RbTaV2O8 in Pnma, (100) surface, ending in O over 2 O / r2SCAN / γ_surf 0.60 J/m2
alpha-cobalt metavanadate (0 0 1) surface, O termination above V / r2SCAN+U / γ_surf 0.60 J/m2
α-AsRh2 (1 0 0) surface, a half-occupied layer of As termination above 2 Rh / r2SCAN / γ_surf 1.77 J/m2
InSTe (0 1 0) surface in P2_1/c, InTe termination above 2 S / r2SCAN+rVV10 / γ_surf 0.35 J/m2
Zr8C2N in C2/m, (110) surface, ending in half a plane of N over Zr / r2SCAN / γ_surf 2.09 J/m2
AlPO4-31 in R-3, (10-10) surface, ending in O (out of 4 O) over AlPO, O, 3 O (out of 4 O) and AlPO3 / r2SCAN / γ_surf 1.01 J/m2
F10RbSm3 (1 1 1) surface in Fm-3m, 3 F termination above 3 F and RbSm3 / r2SCAN / γ_surf 0.43 J/m2
B20 rhodium silicide (1 1 0) surface in P2_13, Si termination above RhSi / r2SCAN / γ_surf 1.63 J/m2
Au3GeSr (2 0 1) surface in P4/nmm, Ge termination above Au / r2SCAN / γ_surf 0.62 J/m2
F6NiRu (0001) surface in R-3, a half-occupied layer of Ni termination above 3 F / r2SCAN+U / γ_surf 0.60 J/m2
LMP (LiMnPO4) in Cmcm, (0 0 1) surface, a half-occupied layer of Mn termination above O / r2SCAN+U / γ_surf 0.92 J/m2
Cu2HgGeSe2S2 in C2, (100) surface, ending in half a plane of Cu over Se / r2SCAN / γ_surf 0.33 J/m2
CrMoF6 in R-3, (01-12) surface, ending in F over 2 F / r2SCAN+U / γ_surf 0.93 J/m2
CsCl-type RhTi (1 1 1) surface, a half-occupied layer of Rh termination above Ti / r2SCAN / γ_surf 1.97 J/m2
La(H2PO2)3·H2O (1 -1 0) surface in P-1, H termination above H2O, PO, 2 H, O, PO, H, LaP and 2 O / r2SCAN+rVV10 / γ_surf 0.25 J/m2
La3N6V2 (0 0 1) surface in I4/mmm, N termination above La / r2SCAN / γ_surf 0.79 J/m2
F6GaInNi (11-22) surface in P312, F termination above NiInGaF4 / r2SCAN+U / γ_surf 0.39 J/m2
CaSn (0 0 1) surface in Cmcm, a half-occupied layer of CaSn termination above CaSn / r2SCAN / γ_surf 0.74 J/m2
Heusler GaNi2Ti (1 1 1) surface, a half-occupied layer of Ga termination above Ni / r2SCAN / γ_surf 2.19 J/m2
GeSnTe2 (0 1 0) surface in Pm, a half-occupied layer of SnTe termination above GeTe / r2SCAN+rVV10 / γ_surf 0.40 J/m2
Ca4Pt3Au in P4/mmm, (101) surface, ending in half a plane of PtAu over 2 Ca / r2SCAN / γ_surf 0.88 J/m2
C2SiTi4 (1 3 0) surface in Cmcm, Si termination above Ti / r2SCAN / γ_surf 1.96 J/m2
GaP3Sr3 (0 0 1) surface in Cmce, Sr termination above 2 Sr / r2SCAN+rVV10 / γ_surf 0.59 J/m2
iodine oxide trifluoride (IOF3) in P2_12_12_1, (0 1 0) surface, F termination above F, I and O / r2SCAN+rVV10 / γ_surf 0.23 J/m2